crystal	symmetry	system	method	result
GaInNAs	P3m1	-	PET-MAD-S 1.6 (machine-learned potential)	average volume per atom 19.0 Å³ per atom
willemite-II Si$_3$N$_4$	I-43d	neutral Si vacancy (V$_{Si}$), 28-atom host supercell, Si-rich regime	PET-OMat-S+D3(BJ) (machine-learned potential)	energy of formation 10.56 eV
GeSnSiN$_4$	Cm	-	DFT (PBE)	electron effective mass m* 0.18 m0
PtCs$_2$Br$_6$	-	(110) film, slab thickness of about 8 Å	r²SCAN+rVV10	ionization potential (IP) 6.67 eV